Computed values

polar Pca2₁ phase of Hf0.5Zr0.5O2 with 3.12 cat.% Mg and compensating vacancies on 1.56% of O sites, biaxially strained (-3%) (001) film, one Zr16Hf15MgO63 special quasi-random supercell, monodomain state, direction 1 the long axis and direction 3 the polar axis, with P measured from fluorite; r2SCAN+rVV10 (remark: not checked against measurements); piezoelectric constant e31 -0.21 C/m²; piezoelectric constant e32 -1.87 C/m²; piezoelectric constant e15 0.08 C/m²; piezoelectric constant e24 0.91 C/m²
α-aluminium oxide (R-3c, rhombohedral), point defect Ni(i), q = 0; DFT (r2SCAN); Bader charge of O (mean over 2 atoms 1.8 Å from the defect's centre) -1.58 e; Bader charge of Al (mean over 2 atoms 2.2 Å from the defect's centre) 2.48 e; Bader charge of O (mean over 2 atoms 2.2 Å from the defect's centre) -1.67 e; Bader charge of Al (one atom 2.3 Å from the defect's centre) 2.50 e; Bader charge of Al (mean over 2 atoms 2.5 Å from the defect's centre) 2.52 e; Bader charge of O (one atom 2.6 Å from the defect's centre) -1.68 e